According to DFT (PBE), Ge-site B (B_{Ge}) (site 4 of 7) in ordered Sn0.1Ge0.7Si0.2 [Cm] (site fraction 1/21) has a density of states within about 0.4 eV of the Fermi level of 0.101 states/eV per atom.